Calculated properties

| Compound | Symmetry | Case | Theory | Remark | Result |
|---|---|---|---|---|---|
| PdPtSi | C2/m, No. 12 | - | r2SCAN meta-GGA | - | formation energy per atom -0.71 eV/atom |
| SnO:Tl ([Tl] = 10^17.5 cm⁻³, growth temperature 300 °C, anion share 1) | - | - | VASP (PBEsol with hybrid band edges) | an upper limit | base-10 logarithm of the compensating charge per cubic centimeter 12 |
| defect chalcopyrite mercury thiogallate | I-4, No. 82 | - | r2SCAN+rVV10 | - | formation energy per atom -0.68 eV/atom |
| BeGa<sub>2</sub>Te<sub>4</sub> | I-4, No. 82 | - | HSE06 hybrid DFT | - | calculated smallest direct band-gap energy E<sub>g</sub>,dir 1.89 eV |
| calcium magnesium silicide | Pnma, No. 62 | - | r2SCAN meta-GGA | - | crystal density 2.25 g/cc; signed distance to the hull of all other phases (positive above) -80 meV per atom; cohesive energy E<sub>c</sub> 3.33 eV/atom |
| TlLaF<sub>4</sub> | P4/mmm, No. 123 | - | r2SCAN meta-GGA | - | net magnetization 0.00 Bohr magnetons per atom |
| Bi<sub>3</sub>Rh<sub>3</sub>W<sub>5</sub>O<sub>24</sub> | P1, No. 1 | Nb dopant on a W site | the study of a defect (r2SCAN, against HSE06's band edges, with one trapped carrier's self-interaction removed) | - | acceptor-related photoluminescence band maximum ħω_max 1.46 eV; classical barrier for nonradiative carrier capture 1.25 eV |
| RbLaV<sub>2</sub>O<sub>7</sub> | Amm2, No. 38 | - | r2SCAN meta-GGA | - | crystal density 4.93 g/cc; signed distance to the hull of all other phases (positive above) 97 meV per atom; cohesive energy E<sub>c</sub> 5.93 eV/atom |